First-principles data

According to ωB97X-D3(BJ), gaseous SiH2Cl⁺ (singlet, cation of: chlorosilyl radical) has a zero-point energy correction of 0.478 eV. According to r2SCAN ΔSCF on r2SCAN+rVV10 geometries, an N atom (bonded to 2 C and Zr, and to Zn of the surface) of intact adsorbed ZrCp(NMe2)3 on pristine surface of amorphous InGaZnO4 (coverage 0.86 per nm²) (remark: not checked against measurements; one small patch, and a learned potential made the glass; at best metastable, as a reacted form is lower) has a XPS chemical shift of N 1s relative to nitrogen bonded to 2 C and Zr in gaseous cyclopentadienyl tris(dimethylamino)zirconium of 1.64 eV, an initial-state part of the N 1s shift (relative to N bonded to 2 C and Zr in gaseous ZrCp(NMe2)3) of 2.71 eV and a final-state (screening) part of the N 1s shift (relative to N bonded to 2 C and Zr in gaseous ZrCp(NMe2)3) of -1.07 eV.